Calculated properties

Zn2SnO4 (P4122) with 3.12% of the Zn atoms replaced by Ce (7.7×10²⁰ cm⁻³) (ordered array of neutral impurities, 4 nearest-neighbor O, pure host's r2SCAN lattice, spin-orbit coupling neglected) was studied in LAK on r2SCAN geometries (remark: not checked against measurements; the relaxation didn't fully converge), where its mean energy of the minority-spin Ce f level in the conduction band (above the valence band edge) equals 5.26 eV, its bottom of the minority-spin Ce f level in the conduction band (above the valence band edge) equals 4.91 eV, its top of the minority-spin Ce f level in the conduction band (above the valence band edge) equals 5.44 eV, its filling of the minority-spin Ce f level in the conduction band equals 0.0 % and its share on Ce of the minority-spin Ce f level in the conduction band equals 86 %.